| Crystal | Space group | System | Method | Remark | Result | observed |
|---|---|---|---|---|---|---|
| Lu2Ni21B6 | Fm-3m | - | r2SCAN | - | density 9.35 g/cm^3; energy relative to competing phases -7 meV atom⁻¹; cohesion energy 5.29 eV atom⁻¹; DOS at EF 0.51 per eV per atom | - |
| trigonal Sr2InGe3 | No. 156 | (0001) surface | r2SCAN | - | surface energy per unit area 0.7 J/m2 | - |
| orthorhombic KBi2CuS4 | No. 36 | (130) surface | r2SCAN | - | surface energy per unit area 0.2 J/m2 | - |
| MgCdZn2Te4 | I-4 | - | DD-r²SCANH with spin-orbit coupling | - | theoretical energy gap 2.4 eV | - |
| chalcopyrite ZnSiAs2 | - | - | r2SCAN | no self-trapped carrier was found | energy gain upon hole self-trapping 0.00 eV | - |
| hexagonal Nd2O3 | - | - | r2SCAN | - | E_form -3.6 eV atom⁻¹ | formation enthalpy -438 kcal/mol, or -3.8 eV/atom |
| DyRhSi | Pnma | - | r2SCAN | - | lowest antisite pair formation energy 1.99 eV | - |
| orthorhombic BaPb3Te4 | No. 65 | - | r²SCAN+rVV10 | - | bulk modulus 41 GPa | - |
| triclinic Hg8Cd7TaTe8S8 | No. 1 | - | r²SCAN+rVV10 | the magnetic order is undecided | magnetization M 0.0 μB/atom | - |
| orthorhombic Ru2Si3 | - | nitrogen in an interstitial position | the study of a defect (r²SCAN, against HSE06's band edges) | - | E_form (mid-gap Fermi level, growth conditions favoring the defect) 3.98 eV; ΔEf of the interstitial (EF at mid-gap, μ of the pure element) 2.10 eV | - |
| Mn2Pd4InSb | R-3m | (01-18) surface | r2SCAN | - | surface energy per unit area 1.1 J/m2 | - |
| CaTi2O5 | Pmmn | - | HSE06 with spin-orbit coupling where it matters, at 300 K | - | electron density-of-states effective mass (HSE06) 1.93 mₑ | - |
| tetragonal TiRhCu2 | No. 139 | - | r²SCAN+rVV10 | - | E_form -0.4 eV atom⁻¹ | - |
| orthorhombic Dy4Ni3Ga | No. 25 | - | r2SCAN | - | shear modulus 26 GPa; E 70 GPa | - |
| tetragonal CdIn2GeN4 | No. 121 | - | HSE06 | - | theoretical minimum direct band gap 1.15 eV; theoretical band gap including spin-orbit coupling 1.16 eV | - |
| tetragonal MgZnSi2As4 | No. 82 | - | HSE06 | - | volume 23 A^3/atom | - |